Within rSCAN, thenardite (Na2SO4) (space group Fddd) is found to have a calculated Eg (direct) of 5.848 eV.